Cl substituting for Co at the coincidence interface of Si-terminated CoSi2(111) with bcc Ta(110), one solute atom per 1.22 nm², matched at 5:8 surface cells, rotated by 24.7°, Ta strained by 0.5% and -1.5%
functional: r²SCAN
remark: not checked against measurements; an idealized interface, with no sites tried inside the Ta; the solute relaxes over 1 Å off that site
ΔE$_{seg}$ for the lowest-energy segregation site, bulk CoSi$_{2}$ substitutional reference (negative = attractive): -0.69 eV